| crystal | space group | theory | remark | largest spin moment on one atom [μB] |
|---|---|---|---|---|
| orthorhombic VNbO4 | Cmmm | DFT-PBEsol | doubtful | 1.189 |